Simulation summary

With DD-RSH-CAM, we obtain for Pd on Ga's site in zinc-blende GaP (F-43m) a zero-phonon energy for hole capture at a centre of charge -2 of 1.57 eV, a dFC (hole capture, initial charge state -2) of 0.22 eV, a mean energy of the phonons coupled to hole capture by a centre of charge -2 of 28 meV, a Huang–Rhys factor (lower bound) for hole capture in the -2 charge state of 7.9, a classical barrier ΔEb for non-radiative hole capture in the -2 charge state of 2.02 eV and a vertical emission energy for radiative hole capture by the -2 state of 1.35 eV.
With RPBE ΔSCF on r2SCAN+rVV10 geometries, we obtain for an S atom (bonded to 2 Si and Ti of the surface) of reacted SOCl2 (split into S (on Si and Ti), O (on Si and Ti) and 2 × Cl (on Ti)) on pristine (001) facet of C54-type TiSi2 (areal coverage of 0.64 per square nanometer) (remark: not checked against measurements; the thin slab distorts; the surface is metastable, as it has a lower form; other products may be lower) a ΔBE(S 2p3/2) vs. S bonded to O and 2 Cl in SOCl2(g) (adsorbate-free surface work function added) of -8.27 eV.
Calculations on a C atom (in CH3; bonded to 3 H, and to Ti of the surface) of the adsorbed product of the step AlMe2Cl → AlMeCl* + Me* on clean TiN(100) surface (areal coverage of 0.86 per square nanometer) with RPBE ΔSCF on r2SCAN+rVV10 geometries (remark: not checked against measurements; the program warned about the relaxation's electronic state; the product may have lower forms) yield a ΔBE(C 1s) vs. C bonded to 3 H and Al in AlMe2Cl(g) (adsorbate-free surface work function added) of -4.33 eV.
With r2SCAN+rVV10 with HSE06 band edges, we obtain for a substitutional H impurity at the Sb site in tetragonal GaAlSb2 (No. 115) (chemically ordered alloy) (remark: a charge may not be stable) a maximum stable charge state of 2 e.